{"compound": "AlN", "system": "boron-on-aluminum substitution paired with hydrogen at an interstitial site, total spin moment of 1 μB in the 0 charge state and 0 μB in the -1 charge state, with a metastable structure in the -1 charge state", "method": "DFT-r2SCAN", "remark": "one charge is never the lowest (negative U); such energies were too low in their lab check", "optical ionization energy (vertical) for electron detrapping from charge -1 [eV]": 1.87, "vertical emission energy for radiative hole capture at charge state -1 [eV]": 3.04}